Calculated properties

DFT-PBEsol run on PuAl₃ (#221) finished: transverse sound velocity v_t of the polycrystalline aggregate = 3.082 km s⁻¹, elastic-constant Debye temperature T_D = 381.7 K
DFT-PBEsol run on CdMg7S6Se2 (P3m1), +2% biaxial strain in the (0001) plane finished: cell volume per atom = 24.2 Å³ per atom
DFT-PBEsol run on Fe₄P₅O₁₃ (#2) (remark: not the ground state; doubtful: the cells may be in different spin or electronic states, so their differences needn't come from the stated change) finished: heat of formation = -1.44 eV atom⁻¹
rMS-RPBEl run on WCo₂ (#12), under an applied pressure of 12 GPa finished: density of states within about 0.2 eV of the Fermi energy = 0.985 states/eV per atom
r²SCAN+D3(BJ) run on KOsOBr₄ (#12), [001] axis strained uniaxially by -1.6% finished: density of states within about 0.2 eV of the Fermi energy = 0.855 states/eV per atom, strain energy E_s = 0.780 meV per atom, longitudinal stress in uniaxial tension (+) or compression (−) = -0.536 GPa
DFT-PBEsol run on CoMn (#164) finished: cell volume per atom = 10.8 Å³ per atom
hybrid DFT (HSE06) run on HfPd₂CoSi₄ (#6) finished: computed bandgap energy = 0.00 eV
PET-OMAD-S (machine-learned potential) run on In₅AlP₄Sb₂ (#8) finished: lowest Γ-point phonon frequency excluding acoustic modes (imaginary reported as negative) = 36.30 cm^-1
hybrid DFT (HSE06) run on LaV2 (P6/mmm) (remark: not the ground state; doubtful: it relaxed to a cell whose proportions differ from the given one's by over 8%) finished: heat of formation = 0.90 eV atom⁻¹
DFT-PBEsol run on Co3N (P6322) finished: magnetic moment = 0.62 μB/atom
DFT-PBEsol run on Al₄ZrGeS₁₀ (#38), (100) plane strained biaxially by +1% (remark: doubtful) finished: electron band mass = 0.39 m_0
rev-vdW-DF2 run on LaZnGa (#46) (remark: doubtful: it includes the strain energy of another functional's geometry) finished: heat of formation = -0.55 eV atom⁻¹